With r²SCAN+SOC, we obtain for Ti2TaMo2 in R-3m, #166 a formation energy of -0.14 eV atom⁻¹.

With GFN1-xTB (tight binding), we obtain for Ge2SnSi5 in Cm a largest normal-mode wavenumber at the simulation cell's Brillouin-zone center of 469.6 cm⁻¹ and an E_mix (ref. GeSi3 and GeSn3, both Cmme) of 14.54 meV atom⁻¹.

Calculations on MgCd2Zn2Se5 in R3m, #160 with GGA-PBEsol yield a Debye temperature from elastic constants of 216.8 K.

Calculations on MgCd4SeS4 in I-4, #82 with r²SCAN yield a directionally averaged hole effective mass (harmonic mean) of 0.429 m_e, a largest normal-mode wavenumber at the simulation cell's Brillouin-zone center of 335.4 cm⁻¹ and an E_mix (ref. MgCd4S5 and MgCd4Se5, both I-4) of -2.136 meV atom⁻¹.

With HSE06+D3(BJ), we obtain for NdHI2 in P63/mmc, #194 (+1.5% [11-20]/[0001] shear strain) a total magnetic moment per atom of 0.75 Bohr magnetons per atom.

Calculations on TiFe4Pd in F-43m with GGA-PBEsol (remark: doubtful) yield a bulk modulus of 179 GPa.

Calculations on GaAlB2P4 in Amm2, #38 with GGA-PBEsol yield an average volume per atom of 15.6 Å3/atom.

Calculations on SrAg2PbCl6 in R-3, #148 (-0.75% [1-100] uniaxial strain) with r²SCAN yield an average volume per atom of 29.3 Å3/atom.